{"compound": "monoclinic MnFe3Pt5", "space_group": "Cm", "method": "r2SCAN meta-GGA", "V/N [A^3/atom]": 14.4}
{"compound": "monoclinic In2V3Cl8", "space_group": "C2/m", "method": "r2SCAN+rVV10", "V/N [A^3/atom]": 26.1}